First-principles data

Formula & Case & Method & Remark & Result \\
\hline
4H-SiC & (Ga_Si–Ti_Si) defect complex, 4H polytype, charge 0, spin 1/2, on the hexagonal site of Si and the quasi-cubic site of Si, about Cs symmetry, nucleus: Si with 4 C at 1.86 to 1.89 Å, 1.86 Å from the atom with the most spin, mean of 2 alike & r2SCAN on HSE06 geometries & probably depends on the cell's size & site spin magnetisation (Voronoi-cell integration) 0.000 electrons \\
shorted MIM capacitor with a wurtzite Al0.67Sc0.33N(0001) dielectric and Mo(110) electrodes & 8 cation planes thick, ordered alloy with zigzag chains of the rarer cation, bcc Mo strained to fit the film, abrupt single-domain model, with Ru in place of the metal of the electrode's first plane at its top interface, polarized away from the top interface, at the interface that the polarization points toward & r2SCAN+rVV10 & not checked against measurements; an electrode reconstructed & number of contacts per unit area between film N and electrode Mo atoms 1.2 per nm²; shortest N(film)–Mo(electrode) distance 2.59 Å; mean separation of film N and electrode Mo atoms in contact across the interface 2.59 Å; number of contacts per unit area between film Al and electrode Mo atoms 16.9 per nm²; shortest Al(film)–Mo(electrode) distance 2.75 Å; mean separation of film Al and electrode Mo atoms in contact across the interface 2.95 Å \\
dangling bond on a Ge atom back-bonded to two Ge and one Si, near the interface between SiO2 and unstrained Si0.25Ge0.75(001) & 0.5 Å into the Si0.25Ge0.75 from interface 2, total charge 0, reaction: Ge• + HF → Ge-F + H & LC-ωPBE & one path at one site in one model; not checked against measurements & EFS − EIS 1.31 eV \\
p(2×2) asymmetric-dimer phase of clean Si0.5Ge0.5(100) & Xe atom (no bond to the surface) of reacted XeF2 (split into Xe (with no bond to the surface) and 2 × F (on Si)), surface coverage 0.82 nm⁻² & PBEsol ΔSCF on r2SCAN+rVV10 geometries & its lab check passed, but had no case like this; one random arrangement of the alloy; other products may be lower & binding energy Eb of the xenon 3d5/2 level with respect to the vacuum level of the surface without adsorbates (calibrated to one measured line) 675.15 eV \\